Simulation summary

gaseous ClF4, name: chlorine tetrafluoride / binary-encounter-Bethe (BEB) theory on G0W0 levels//ωB97X-D3(BJ) (remark: not checked against measurements) / electron-impact TICS at 200 eV: 7.25 Å² / electron-impact TICS at 500 eV: 4.80 Å² / electron-impact TICS at 1000 eV: 3.05 Å²
gaseous WF5Cl, name: chloropentafluorotungsten / binary-encounter-Bethe (BEB) theory on G0W0 levels//ωB97X-D3(BJ) (remark: not checked against measurements) / electron-impact TICS at 200 eV: 11.2 Å² / electron-impact TICS at 500 eV: 7.30 Å² / electron-impact TICS at 1000 eV: 4.62 Å²